At the derived from displacements and Berry phases for the dielectric response (r²SCAN+U) level, Y2NiMnO6 (space group P21/c) shows an average frequency of the IR-active modes of 267 1/cm.

At the derived from displacements and Berry phases for the dielectric response (r²SCAN+U) level, Na2FeAlSi4O12 (space group C2) shows an average frequency of the IR-active modes of 289 1/cm.